Within MACE-MPA-0 (machine-learned potential), MgCoB in P4/nmm is found to have a lowest optical phonon at the zone centre (negative if imaginary) of 165.8 cm⁻¹. Within DFT-PBEsol, ZrTiCoPd in P4mm is found to have a lowest optical phonon at the zone centre (negative if imaginary) of 102.5 cm⁻¹. Within rVV10, S$_{6}$TiZr$_{2}$ in C2/m is found to have a lowest optical phonon at the zone centre (negative if imaginary) of -72.17 cm⁻¹. AlSb$_{2}$Sr$_{6}$ in P$\bar{6}$2m was studied in DFT-PBEsol, where its lowest optical phonon at the zone centre (negative if imaginary) equals 56.85 cm⁻¹. NbSc$_{2}$Si$_{2}$ in P4/mbm was studied in SevenNet-l3i5 (machine-learned potential), where its lowest optical phonon at the zone centre (negative if imaginary) equals 105.4 cm⁻¹. Within PET-OMAD-S (machine-learned potential), SrPt2SnAs in P21/m is found to have a lowest optical phonon at the zone centre (negative if imaginary) of 42.40 cm⁻¹. Ga$_{2}$LaY in P4/mmm was studied in DFT-PBEsol, where its lowest optical phonon at the zone centre (negative if imaginary) equals 83.32 cm⁻¹. Pd2Cu2Sn in C2/m was studied in DFT-PBEsol, where its lowest optical phonon at the zone centre (negative if imaginary) equals 99.81 cm⁻¹.